Calculated properties

At the r²SCAN+rVV10 shifted to the HSE06 gap level, monoclinic C19H13BF2N2O2 (Cc, monoclinic) shows a theoretical absorption onset relative to the band gap of 0.02 eV, a lowest photon energy with direct absorption coefficient α_dir ≥ 10 μm⁻¹ of 2.38 eV, a direct optical absorption coefficient α at λ = 589 nm of 0.00 per μm and an ideal solar cell efficiency η (thickness L = 0.5 μm, direct absorption) of 14.6 %. At the r2SCAN level, tetragonal Y2MgPd3Al4 (P-4m2, tetragonal) shows an unscreened plasma frequency of 5.02 eV, a Fermi velocity vF (rms) of 5.31 ×10⁵ m/s, a ρ·λ of 11.1 ×10⁻¹⁶ Ω m², a minimum unscreened plasma frequency of 2.92 eV, a maximum Drude plasma frequency of 5.80 eV and a resistivity scaling figure of merit ρλ for the best axis of 8.33 ×10⁻¹⁶ Ω m². At the r²SCAN + spin-orbit coupling level, triclinic SbI5Cl6 (P-1, triclinic) shows a magnitude of the valence-band spin splitting of 0.00 meV, a valence-band spin-splitting coefficient α of 0.00 eV Å, a spin-splitting energy ΔE (CB) of 0.00 meV and a spin-splitting parameter α of the conduction band of 0.00 eV Å. At the r²SCAN+rVV10 shifted to the HSE06 gap level, YI2F (Immm) shows a static refractive index n(0) of 1.95, a clamped-ion dielectric permittivity ε(∞) of 3.82, a refractive index at 589 nm of 2.02, a long-wavelength Δn of 0.299, a Δn at 589 nm of 0.357 and a νd of 19. According to r²SCAN+rVV10, triclinic C6H12O14P2Zn (P-1, triclinic) has a bulk modulus B of 29 GPa. At the r2SCAN level, tetragonal Sc5Ga2Ge (I4/mcm, tetragonal) shows a μ0M of 0.057 T and an electron spin polarisation at εF of 35 %. According to r²SCAN+U, orthorhombic SrNiF4 (Cmc21, orthorhombic) has an elastic tensor component C44 of 15.8 GPa, an elastic tensor component C55 of 47.7 GPa and an elastic tensor component C66 of 29.4 GPa. At the r2SCAN level, orthorhombic CrMnAlB2 (Amm2, orthorhombic) (remark: With all its spins parallel, the crystal lies 59 meV per spin above this order in r2SCAN, which is far less than in the model. So its spins don't follow the model, and none of these values can be relied on) shows a paramagnetic Curie–Weiss temperature of -624 K. At the r2SCAN level, YNbPt2Sn2 (Pmn21) shows an average Bader charge of Y of 1.73 e, an average Bader charge of Nb of 1.45 e, an average Bader charge of Pt of -1.76 e and an average Bader charge of Sn of 0.17 e. According to r²SCAN+rVV10, orthorhombic RbDy2Cl7 (Pnma, orthorhombic) has a Pugh's ratio B/G of 2.64, a longitudinal elastic wave velocity (vl) of 2.99 km/s, a transverse elastic wave velocity vt of 1.50 km/s, a Debye-averaged speed of sound of 1.68 km/s, a T_Debye of 166 K and a minimum lattice thermal conductivity of 0.37 W m⁻¹ K⁻¹. At the r2SCAN level, orthorhombic KRhNpS3 (Cmcm, orthorhombic) shows an abs(m_spin) on Np (SOC) of 2.87 μ_B. According to r²SCAN+rVV10, Sr3GaP3 (Cmce) has a mean atoms-in-molecules (AIM) basin volume for Sr of 20.1 Å³, a mean atoms-in-molecules (AIM) basin volume for Ga of 13.8 Å³ and a mean atoms-in-molecules (AIM) basin volume for P of 36.9 Å³. At the r²SCAN+rVV10 level, tetragonal La4HfAs5 (I4, tetragonal) shows an unscreened plasma frequency of 2.74 eV, a Fermi velocity vF (rms) of 5.82 ×10⁵ m/s, a ρ·λ of 38.6 ×10⁻¹⁶ Ω m², a minimum unscreened plasma frequency of 2.65 eV, a maximum Drude plasma frequency of 2.92 eV and a resistivity scaling figure of merit ρλ for the best axis of 34.2 ×10⁻¹⁶ Ω m². At the r2SCAN level, monoclinic FrGa(SeO4)2 (C2/m, monoclinic) shows a me*[010] of 0.39 mₑ, a me* (14° from [100]) of 0.59 mₑ and a conduction-band effective mass at 14° from the normal to the (001) plane of 0.78 mₑ. According to r2SCAN, tetragonal La5Ni2Bi (I4/mcm, tetragonal) has a mean atoms-in-molecules (AIM) basin volume for La of 27.3 Å³, a mean atoms-in-molecules (AIM) basin volume for Ni of 26.2 Å³ and a mean atoms-in-molecules (AIM) basin volume for Bi of 43.0 Å³. At the r2SCAN level, orthorhombic Fe14RuIr (Cmmm, orthorhombic) shows an unscreened plasma frequency of 4.73 eV, a Fermi velocity vF (rms) of 3.93 ×10⁵ m/s, a ρ·λ of 10.1 ×10⁻¹⁶ Ω m², a minimum unscreened plasma frequency of 4.28 eV, a maximum Drude plasma frequency of 5.03 eV and a resistivity scaling figure of merit ρλ for the best axis of 8.31 ×10⁻¹⁶ Ω m². According to r2SCAN, tetragonal BaZnGa3 (I4mm, tetragonal) has an ε1 at 633 nm of -3.6 and an optical dielectric constant (imaginary part, 633 nm) of 21. At the r²SCAN+rVV10 level, monoclinic TaNb2Te6 (C2/m, monoclinic) shows a D(EF) with spin-orbit interaction of 0.34 per eV per atom. At the r²SCAN+rVV10 level, LaSCl (P4/nmm) shows a La-site Vzz of 3.39 ×10²¹ V/m², an electric field gradient asymmetry η at the lanthanum nucleus of 0.00, a modulus of the lanthanum nuclear quadrupole coupling e²Qq/h of 16.9 MHz, a highest pure quadrupole resonance frequency of lanthanum of 3.62 MHz, a S-site Vzz of -0.33 ×10²¹ V/m² and an electric field gradient asymmetry η at the sulfur nucleus of 0.00. According to r²SCAN shifted to the HSE06 gap + spin-orbit coupling, orthorhombic LaBi2TaO7 (Imma, orthorhombic) has a theoretical absorption onset relative to the band gap of 0.35 eV, a lowest photon energy with direct absorption coefficient α_dir ≥ 10 μm⁻¹ of 3.58 eV, a direct optical absorption coefficient α at λ = 589 nm of 0.00 per μm and an ideal solar cell efficiency η (thickness L = 0.5 μm, direct absorption) of 10.8 %. According to r2SCAN, Cs2CuF6 (I4/mmm) has a shortest Cu–F distance of 1.76 angstrom and a shortest Cs–F distance of 3.16 angstrom. According to r²SCAN+rVV10, YRhBi2 (I4/mmm) has a bulk modulus B of 76 GPa. According to r2SCAN, monoclinic TaNbMo3 (C2/m, monoclinic) has an unscreened plasma frequency of 6.48 eV, a Fermi velocity vF (rms) of 7.28 ×10⁵ m/s, a ρ·λ of 9.05 ×10⁻¹⁶ Ω m², a minimum unscreened plasma frequency of 5.94 eV, a maximum Drude plasma frequency of 6.78 eV and a resistivity scaling figure of merit ρλ for the best axis of 8.39 ×10⁻¹⁶ Ω m². At the r2SCAN level, monoclinic Mg2Ga2Al3 (C2/m, monoclinic) shows an unscreened plasma frequency of 6.57 eV, a Fermi velocity vF (rms) of 10.7 ×10⁵ m/s, a ρ·λ of 12.9 ×10⁻¹⁶ Ω m², a minimum unscreened plasma frequency of 5.42 eV, a maximum Drude plasma frequency of 7.57 eV and a resistivity scaling figure of merit ρλ for the best axis of 10.0 ×10⁻¹⁶ Ω m². According to r2SCAN, monoclinic Ag4Au2Sn (C2/m, monoclinic) has a shortest Au–Sn distance of 2.80 angstrom and a minimum Ag–Ag interatomic distance of 2.83 angstrom. At the r2SCAN level, cubic Fr2KSbI6 (Fm-3m, cubic) shows a non-SOC r2SCAN band gap of 2.62 eV. At the r²SCAN+rVV10 level, Pd3Au3Te8 (R-3m) shows a D(EF) with spin-orbit interaction of 0.61 per eV per atom. At the r²SCAN+rVV10 level, CsYbI3 (Pnma) shows a Pugh's ratio B/G of 2.19, a longitudinal elastic wave velocity (vl) of 2.41 km/s, a transverse elastic wave velocity vt of 1.28 km/s, a Debye-averaged speed of sound of 1.43 km/s, a T_Debye of 121 K and a minimum lattice thermal conductivity of 0.22 W m⁻¹ K⁻¹. At the r²SCAN+rVV10 level, monoclinic CsKSiTe2Se (C2/m, monoclinic) shows a theoretical VBM–CBM gap of 1.17 eV. At the r²SCAN+rVV10 level, Cs5AgSb2 (R-3m) shows a mean atomic volume of 44.7 A^3/atom. According to r²SCAN+rVV10, triclinic C13H12ClNO3S (P-1, triclinic) has a N 2p PDOS per atom integrated over occupied states of 3.7, a N 2p-band center vs. VBM (occupied states) of -5.60 eV, a S 3p PDOS per atom integrated over occupied states of 1.5, a S 3p-band center vs. VBM (occupied states) of -7.83 eV, a Cl 3p PDOS per atom integrated over occupied states of 5.1 and a Cl 3p-band center vs. VBM (occupied states) of -3.47 eV. According to HSE06, rhombohedral HfZrRh2Sb2 (R3m, rhombohedral) has a theoretical Eg^dir of 2.09 eV, a theoretical band gap including spin-orbit coupling of 1.46 eV and a theoretical minimum direct band gap with spin-orbit coupling of 2.07 eV.